{"formula": "ordered Ge0.5Si2.5N4", "sg": "No. 6", "case": "neutral nitrogen vacancy (site 5 of 8), relative to the pure elements, supercell of 28 atoms", "xc": "r2SCAN", "defect formation energy [eV]": 4.88}